Calculated properties

Formula	Symmetry	Method	Result
triclinic C22H24N2O18	P-1, #2	r2SCAN+rVV10	mean Bader basin volume (C) 7.5 Å³; mean Bader basin volume (H) 3.1 Å³; mean Bader basin volume (O) 16.8 Å³; mean Bader basin volume (N) 13.3 Å³
orthorhombic intermetallic TiV3W4	Pmmm, #47	r2SCAN meta-GGA	unscreened plasma energy of free electrons 6.66 eV; least unscreened plasma energy over polarisations 5.94 eV; lowest plasmon 16.11 eV; sunlight absorbed by an opaque piece 35 %; daylight through a 10 nm film 19 %; width of hyperbolic range 0.00 eV